{"compound": "thermal Ir ALD on Ir(111) (Ir(Me-amd)(CO)2 + H2)", "system": "doses: 10 Pa for 2 s then 100 Pa for 10 s, with 5 s purges, Me-amd: N,N'-dimethylacetamidinate", "method": "a mean-field microkinetic model on optB88-vdW//rev-vdW-DF2 (worse than guessing on published processes)", "remark": "this model missed its lab check; the model has no sink for the precursor's carbon, so any that stays limits growth; self-limited growth, with solid C favoured", "net number of Ir atoms deposited per unit area per cycle at 200 °C [atoms/nm²]": 1.6}